KLuMg(CN2)F4 (Pnma) by r²SCAN → energy of formation -2.64 eV/atom
SrBeGe (P63/mmc) by r²SCAN → energy of formation -0.45 eV/atom
ScAuSi (No. 216) by r²SCAN → energy of formation -0.73 eV/atom
AcBO3 (No. 11) by r²SCAN → energy of formation -3.35 eV/atom
MoO3 (Cc) by r²SCAN+rVV10 → energy of formation -2.06 eV/atom; vs observed: MoO3 (molybdite, Pnma): formation enthalpy -745.2 kJ/mol (298 K)
Nb2CoB4 (C2/m) by r²SCAN → energy of formation -0.71 eV/atom
TiPt3 (No. 139) by r²SCAN → energy of formation -0.88 eV/atom
Sr7Au3 (No. 186) by r²SCAN → energy of formation -0.54 eV/atom